First-principles data

1. orthorhombic Na5CoH8 (space group No. 65): r2SCAN meta-GGA bandgap pressure coefficient αP 69.2 meV/GPa, computed V(dE_g/dV) -1.67 eV, computed derivative of the smallest direct gap with respect to ln V -1.70 eV, bulk modulus (K) 24.1 GPa